Sc3FeAg2 (Cmmm)
functional: optB86b-vdW
remark: doubtful: it includes the strain energy of another functional's geometry
formation energy from the elements: -0.25 eV/atom

HP-LaPdSn
functional: rev-vdW-DF2
remark: doubtful: it includes the strain energy of another functional's geometry
formation energy from the elements: -0.88 eV/atom

triclinic In2Ga2B4AsP7 (P1)
functional: MACE-MPA-0+D3(BJ) (machine-learned potential)
formation energy from the elements: -0.08 eV/atom

monoclinic In5N2As2Sb (Cm)
functional: PET-MAD-S 1.6 (machine-learned potential)
formation energy from the elements: -0.06 eV/atom

orthorhombic CoNi2Cu3Al6 (Cmmm)
functional: MACE-MPA-0 (machine-learned potential)
formation energy from the elements: -0.43 eV/atom

Ca2BN2F (Pnma)
functional: r²SCAN
formation energy from the elements: -2.10 eV/atom

triclinic Ba4MnNi3As4N2 (P1)
functional: MACE-MPA-0 (machine-learned potential)
formation energy from the elements: -0.70 eV/atom

Ta2WGe3Si3 (C2)
functional: PET-MAD-S 1.6 (machine-learned potential)
formation energy from the elements: -0.19 eV/atom

trigonal BaBi2O6 (P-31m)
functional: LDA
remark: doubtful: it includes the strain energy of another functional's geometry
formation energy from the elements: -1.69 eV/atom

tetragonal CoNi5Cu4 (P4/mmm)
functional: HSE06
remark: doubtful: it includes the strain energy of another functional's geometry
formation energy from the elements: 0.07 eV/atom

monoclinic ordered Sn0.5Si0.5 (Cm)
functional: HSE06
remark: doubtful: it includes the strain energy of another functional's geometry
formation energy from the elements: 0.15 eV/atom

tetragonal TlGaSe2 (I4/mcm)
functional: HSE06
formation energy from the elements: -0.66 eV/atom

PdGeSe4 (P2/m)
functional: MS-B86bl
remark: doubtful: it includes the strain energy of another functional's geometry
formation energy from the elements: -0.16 eV/atom

monoclinic Cd2HfSnO6 (P21/c)
functional: r²SCAN
formation energy from the elements: -2.26 eV/atom

monoclinic LaCe2Sn3Bi6 (C2/m)
functional: rMS-RPBEl
remark: doubtful: it includes the strain energy of another functional's geometry
formation energy from the elements: -0.54 eV/atom

MgSiPAs (I212121)
functional: HSE06
formation energy from the elements: -0.45 eV/atom

cubic SnPo (F-43m)
functional: r²SCAN
formation energy from the elements: 0.13 eV/atom

monoclinic Ga2Se5 (C2/m)
functional: SCAN+rVV10
formation energy from the elements: -0.42 eV/atom

monoclinic SrHg2InSb (C2/m)
functional: PBEsol
formation energy from the elements: -0.41 eV/atom

monoclinic In2AlAs3 (C2)
functional: vdW-DF2
remark: doubtful: it includes the strain energy of another functional's geometry
formation energy from the elements: -0.30 eV/atom

Cs4Na4Tl4Bi3Sb (R3m)
functional: PET-MAD-S 1.6 (machine-learned potential)
formation energy from the elements: -0.40 eV/atom

monoclinic Sr2Ag2ZrSe2S3 (C2/m)
functional: HSE06
formation energy from the elements: -1.44 eV/atom

tetragonal CaIrNiP2 (I-4m2)
functional: r²SCAN
formation energy from the elements: -0.85 eV/atom

orthorhombic Ti3Ge (Cmcm)
functional: LDA
formation energy from the elements: -0.49 eV/atom

orthorhombic InGa5P6 (Pmm2)
functional: HSE06
formation energy from the elements: -0.47 eV/atom

rhombohedral Lu6IrO12 (R-3)
functional: r²SCAN
formation energy from the elements: -3.24 eV/atom

MgCd2Y3Cu3 (Amm2)
functional: LDA
remark: doubtful: it includes the strain energy of another functional's geometry
formation energy from the elements: -0.29 eV/atom

NaLi4NBr2 (R-3m)
functional: HSE06
formation energy from the elements: -1.04 eV/atom

tetragonal MnIr2Co (I-4m2)
functional: mBEEF
remark: doubtful: it includes the strain energy of another functional's geometry
formation energy from the elements: -0.09 eV/atom

monoclinic Zn2ZrTiSn2O10 (Cm)
functional: HSE06
formation energy from the elements: -2.21 eV/atom

orthorhombic Ru5CoAl6 (Cmmm)
functional: HSE06
remark: doubtful: it includes the strain energy of another functional's geometry
formation energy from the elements: -0.77 eV/atom

trigonal HfTi2SiC4 (P3m1)
functional: PET-MAD-S 1.6 (machine-learned potential)
formation energy from the elements: -0.31 eV/atom